First-principles data

majindeite (Mo3Mg2O8) by r2SCAN+D3(BJ)-ATM (remark: doubtful: this method may have relaxed the cell to another structure than the given one) -> formation energy per atom -2.4 eV atom⁻¹